Computed values

HISS run on Ti4Fe [I4/m], (100) surface, 7.1 Å film finished: calculated Eg = 0.00 eV